First-principles data

Task: estimate the PBEsol on HSE06 geometries result for a N–vacancy defect pair (NO–VO) in sapphire (Al$_2$O$_3$) (charge +2, spin 1/2, about C1 symmetry, nucleus: O with 4 Al at 1.86 to 2.03 Å, 2.5 Å from the atom with the most spin).
Answer: ¹⁷O hyperfine coupling (A$_{xx}$ + A$_{yy}$ + A$_{zz}$)/3 -7.82 MHz, ¹⁷O dipolar hyperfine coupling T (A∥ = a$_{iso}$ + 2T) -6.33 MHz, ¹⁷O quadrupole coupling constant 1.96 MHz and ∫(ρ↑ − ρ↓) dV over the atom's Voronoi cell 0.035 electrons

Q: What does PBEsol on HSE06 geometries give for P on Si's site next to interstitial F in alpha-quartz SiO2 (space group P3221) (charge +1, spin 1/2, about C1 symmetry, nucleus: O with 2 Si at 1.63 to 1.65 Å, 2.18 Å from the atom with the most spin) (remark: HSE06, which gave the structure, may spread the hole too far)?
A: The ¹⁷O hyperfine coupling (A$_{xx}$ + A$_{yy}$ + A$_{zz}$)/3 is -49.9 MHz, the ¹⁷O dipolar hyperfine coupling T (A∥ = a$_{iso}$ + 2T) is -37.6 MHz, the ¹⁷O quadrupole coupling constant is -3.75 MHz and the ∫(ρ↑ − ρ↓) dV over the atom's Voronoi cell is 0.232 electrons.

Q: What does DFT-HSE06 give for Mo at an interstitial site (Mo$_{\mathrm{i}}$) in m-HfO$_2$ (charge +3, spin 1/2, about C1 symmetry, nucleus: O with 1 Mo at 2.04 Å and 3 Hf at 2.17 to 2.18 Å, 2.04 Å from the atom with the most spin)?
A: The ¹⁷O hyperfine coupling (A$_{xx}$ + A$_{yy}$ + A$_{zz}$)/3 is -1.46 MHz, the ¹⁷O dipolar hyperfine coupling T (A∥ = a$_{iso}$ + 2T) is -7.97 MHz, the ¹⁷O quadrupole coupling constant is 3.06 MHz, the asymmetry parameter η is 0.89, the ∫(ρ↑ − ρ↓) dV over the atom's Voronoi cell is 0.052 electrons and the N$_p$↑ − N$_p$↓ in the atom's PAW sphere is 0.022 electrons.

Task: estimate the DFT-HSE06 result for an oxygen–zirconium divacancy (VO–VZr) in baddeleyite (ZrO$_2$) (charge -3, spin 1/2, on the O site with 3 Zr at a mean 2.09 Å, about C1 symmetry, nucleus: O with 2 Zr at 1.94 to 1.95 Å, 3.66 Å from the atom with the most spin).
Answer: ¹⁷O hyperfine coupling (A$_{xx}$ + A$_{yy}$ + A$_{zz}$)/3 -4.98 MHz, ¹⁷O dipolar hyperfine coupling T (A∥ = a$_{iso}$ + 2T) -1.05 MHz, ¹⁷O quadrupole coupling constant 1.43 MHz, asymmetry parameter η 0.87, ∫(ρ↑ − ρ↓) dV over the atom's Voronoi cell 0.022 electrons and atomic s spin population ρ$_s$ (PAW sphere) 0.001 electrons

Q: What does r2SCAN on HSE06 geometries give for B incorporated on the Si sublattice (BSi) in Si$_2$N$_2$O (space group Cmc2$_1$) (charge 0, spin 1/2, about C1 symmetry, nucleus: O with 2 Si at 1.62 to 1.64 Å, 2.77 Å from the atom with the most spin) (remark: in a test radical the isotropic part was over 25% off the all-electron value)?
A: The ¹⁷O hyperfine coupling (A$_{xx}$ + A$_{yy}$ + A$_{zz}$)/3 is -4.14 MHz and the ¹⁷O dipolar hyperfine coupling T (A∥ = a$_{iso}$ + 2T) is -4.46 MHz.

Task: estimate the PBEsol on HSE06 geometries result for Au incorporated on the Zn sublattice (AuZn) in ZnO (charge +2, spin 1/2, about Cs symmetry, nucleus: O with 4 Zn at 1.94 to 1.98 Å, 3.09 Å from the atom with the most spin, mean of 2 alike).
Answer: ¹⁷O hyperfine coupling (A$_{xx}$ + A$_{yy}$ + A$_{zz}$)/3 -2.95 MHz, ¹⁷O dipolar hyperfine coupling T (A∥ = a$_{iso}$ + 2T) -5.95 MHz, ¹⁷O quadrupole coupling constant -0.63 MHz and ∫(ρ↑ − ρ↓) dV over the atom's Voronoi cell 0.036 electrons

Q: What does PBEsol on HSE06 geometries give for P on O's site in InGaZnO4 (space group P2/m) (Ga and Zn ordered in rows, charge 0, spin 1/2, on the O site with 2 Ga and 2 Zn at a mean 2.03 Å, about Cs symmetry, nucleus: O with 1 Ga at 1.84 Å and 2 Zn at 1.95 to 1.98 Å, 2.87 Å from the atom with the most spin, mean of 2 alike) (remark: this charge is never the stable one)?
A: The ¹⁷O hyperfine coupling (A$_{xx}$ + A$_{yy}$ + A$_{zz}$)/3 is -45.1 MHz, the ¹⁷O dipolar hyperfine coupling T (A∥ = a$_{iso}$ + 2T) is -12.7 MHz, the ¹⁷O quadrupole coupling constant is 4.63 MHz and the ∫(ρ↑ − ρ↓) dV over the atom's Voronoi cell is 0.083 electrons.

Q: What does r2SCAN on HSE06 geometries give for a Ti vacancy (VTi) in rutile (TiO$_2$) (charge 0, spin 1, about C1 symmetry, nucleus: O with 1 O at 1.21 Å, part of the defect and with the most spin) (remark: the state is in doubt; in a test radical the isotropic part was over 25% off the all-electron value)?
A: The ¹⁷O hyperfine coupling (A$_{xx}$ + A$_{yy}$ + A$_{zz}$)/3 is -62.5 MHz and the ¹⁷O dipolar hyperfine coupling T (A∥ = a$_{iso}$ + 2T) is 48.7 MHz.

Q: What does DFT-HSE06 give for a vacancy of Ge in rutile GeO2 (space group P42/mnm) (charge -3, spin 1/2, about C1 symmetry, nucleus: O with 3 Ge at 1.87 to 1.91 Å, 2.67 Å from the atom with the most spin)?
A: The ¹⁷O hyperfine coupling (A$_{xx}$ + A$_{yy}$ + A$_{zz}$)/3 is -3.41 MHz, the ¹⁷O dipolar hyperfine coupling T (A∥ = a$_{iso}$ + 2T) is -3.37 MHz, the ¹⁷O quadrupole coupling constant is 7.65 MHz, the asymmetry parameter η is 0.14, the ∫(ρ↑ − ρ↓) dV over the atom's Voronoi cell is 0.016 electrons and the atomic s spin population ρ$_s$ (PAW sphere) is 0.001 electrons.

Task: estimate the DD-PBE0 on HSE06 geometries result for Zn incorporated on the In sublattice (ZnIn) in bixbyite In$_2$O$_3$ (space group Ia$\bar{3}$) (charge 0, spin 1/2, on the In site with 6 O at a mean 2.19 Å, about C2 symmetry, nucleus: O with 1 Zn at 2.10 Å and 3 In at 2.22 to 2.42 Å, with the most spin, mean of 2 alike) (remark: a lower, rearranged state exists).
Answer: ¹⁷O hyperfine coupling (A$_{xx}$ + A$_{yy}$ + A$_{zz}$)/3 -49.6 MHz, ¹⁷O dipolar hyperfine coupling T (A∥ = a$_{iso}$ + 2T) -69.5 MHz, ¹⁷O quadrupole coupling constant -7.71 MHz and ∫(ρ↑ − ρ↓) dV over the atom's Voronoi cell 0.442 electrons

Q: What does DD-PBE0 on HSE06 geometries give for a N–H defect pair (N$_{\mathrm{O}}$–H$_{\mathrm{i}}$) in HfSiO$_4$ (space group I4$_1$/amd) (charge +1, spin 1/2, about C1 symmetry, nucleus: O with 1 Si at 1.64 Å and 2 Hf at 2.12 to 2.31 Å, 2.77 Å from the atom with the most spin) (remark: this charge is never the stable one)?
A: The ¹⁷O hyperfine coupling (A$_{xx}$ + A$_{yy}$ + A$_{zz}$)/3 is -6.09 MHz, the ¹⁷O dipolar hyperfine coupling T (A∥ = a$_{iso}$ + 2T) is -4.63 MHz and the ∫(ρ↑ − ρ↓) dV over the atom's Voronoi cell is 0.025 electrons.